{"formula": "H-covered Si(001)-(2×1) with rebonded SB step edges, apart from the reacting sites", "case": "reaction SiH3* + H* → SiH2* + H2(g) (elimination from an adsorbed fragment; the group's H leaves with the other site's H) at two neighbouring rebonded atoms at a step's foot (Si-SiH3 and Si-H), surface cell area 4.73 nm²", "xc": "rev-vdW-DF2//r²SCAN+rVV10", "remark": "not checked against measurements", "barrier height [eV]": 2.87, "activation energy of the reverse reaction starting from the adsorbed products [eV]": 1.83}
{"formula": "polar orthorhombic (Pca21) Hf0.5Zr0.5O2 with Al on 3.12% of the cation sites and F on 1.56% of the anion sites", "case": "stress-free, one quasi-random Zr16Hf15AlO63F cell, uniform polarization reversal with the polar and spacer layers swapping roles", "xc": "HSE06 on r²SCAN+rVV10 geometries", "remark": "not checked against measurements; may be too low, as this method's own top may lie elsewhere; another path to the same state is lower", "energy barrier to polarisation reversal, ΔEb [meV per formula unit]": 41.5}
{"formula": "gas-phase reaction VO(OiPr)3 + NH3 → VO(NH2)(OiPr)2 + iPrOH", "xc": "PBE0-D3(BJ)", "remark": "not checked against measurements", "enthalpy change of the reaction at 298 K [kJ/mol]": 57.3, "ΔS of reaction at T = 298 K and p = 1 bar [J/(mol K)]": 53}
{"formula": "the aqueous conversion of [Mn(O2)(H2O)4]⁺ (distorted octahedral, quintet, ligand bound by 2 O) to [Mn(O2)(H2O)5]⁺ (pentagonal bipyramidal, quintet, ligand bound by 2 O)", "case": "balanced by liquid water; ligand, in any protonation state: peroxide", "xc": "ωB97M-V/SMD//B3LYP-D4 with no outer waters", "remark": "not checked against measurements; spin-contaminated", "ΔG°(25 °C) [kJ/mol]": 8.1}
{"formula": "dissociative electron attachment to gas-phase TaHCl yielding TaCl⁻ + H", "xc": "CCSD(T)//ωB97X-D3(BJ)", "remark": "not checked against measurements; includes a large, rough spin-orbit shift; a ground state's spin is unsure", "reaction threshold energy from thermochemistry at 0 K [eV]": 1.64}
{"formula": "bare Cu(111)", "case": "reaction Ru(dmbd)(CO)3 → Ru(dmbd)(CO)2* + CO* (Ru(dmbd)(CO)3 = tricarbonyl(2,3-dimethylbutadiene)ruthenium) at a full inhibitor layer of pyridine (bound by pyridine → C5H4N* + ½ H2; 4.7 per nm²), less one molecule per cell,, 1.48 nm² cell", "xc": "optB88-vdW//r²SCAN+rVV10", "remark": "not checked against measurements; an unconfirmed saddle", "transition-state energy relative to the separated reactants [eV]": 0.95, "transition-state energy relative to the adsorbed state [eV]": 2.04}
{"formula": "reaction Sc(Me-amd)Cp2(g) + 5/2 [AlCl3]2(g) + 7 H2(g) → Al3Sc(s) + Al(Me-amd)Cl2(g) + AlCp(g) + CpH(g) + 13 HCl(g)", "case": "Me-amd: N,N'-dimethylacetamidinate", "xc": "r²SCAN+rVV10//rev-vdW-DF2", "remark": "this method missed its lab check, putting depositions too far uphill", "ΔEel for the reaction [eV]": 18.84, "reaction Gibbs energy at 200 °C with all gaseous species at partial pressures of 1 bar [eV]": 14.69, "reaction Gibbs energy at 300 °C with all gaseous species at partial pressures of 1 bar [eV]": 13.84, "reaction Gibbs energy at 400 °C with all gaseous species at partial pressures of 1 bar [eV]": 13.00}
{"formula": "gas-phase dissociative ionization e⁻ + TeMe(SMe) → TeMe + SMe⁺ + 2 e⁻", "xc": "ωB97M-V//ωB97X-D3(BJ)", "remark": "not checked against measurements", "reaction threshold energy from thermochemistry at 0 K [eV]": 11.28}
{"formula": "NH2/NH3-terminated AlN(0001) (3:1, one adsorbate on each top Al atom)", "case": "C atom (in C4HF5; bonded to 2 F and C, and to N of the surface) of reacted hexafluorobutadiene (split into C4HF5 (with H from the slab, on N) and F (with no bond to the surface)), adsorption density 1.00 nm⁻²", "xc": "r²SCAN on r²SCAN+rVV10 geometries", "remark": "the slab has an unscreened polarization field; other products may be lower", "ground-state QTAIM charge of C [e]": 1.59, "Q_Bader of C (final state, incl. core-hole charge) [e]": 0.49, "adsorbate's uptake of Bader electrons in response to core ionisation (overstates the charge transfer)": 0.98}
{"formula": "substitutional Pt on the Pd site in a freestanding pentagonal PdS2 monolayer", "xc": "dielectric-dependent range-separated hybrid r²SCAN", "stable defect charge q (EF = midgap) [e]": 0.00, "single stable charge state [e]": 0.00}
{"formula": "m-HfO2(010) between two W(110) contacts (5.6 extra O/nm²)", "case": "W atom (bonded to 1 O at 2.41 Å, 8 W at 2.57 to 3.22 Å and 1 Al at 2.69 Å; bonded to the added Al; in the electrode's outer plane) at Al on W's site (in the electrode's outer plane) in a stack", "xc": "PBEsol ΔSCF on r²SCAN geometries", "remark": "atoms' shifts narrowly missed their lab check; one small model of the interface", "EB(W 4f, with defect) − EB(W 4f, same atom without defect) [eV]": -0.25, "W 4f chemical shift due to initial-state effects, relative to the same atom in the defect-free system [eV]": -0.21, "screening part of the defect-induced W 4f core-level shift (same atom, with vs. without the defect) [eV]": -0.04}
{"formula": "CCHCHCHCC* → CCCHCHCC* + H* on Al/Ni-terminated NiAl(110)", "xc": "rev-vdW-DF2", "dTS(C-H), breaking bond [Å]": 1.54, "modulus of the imaginary harmonic frequency of the transition structure on a rigid slab [cm-1]": 852, "net Bader charge on the adsorbate in the activated complex [e]": -2.75, "ZPE correction to the forward barrier [eV]": -0.20}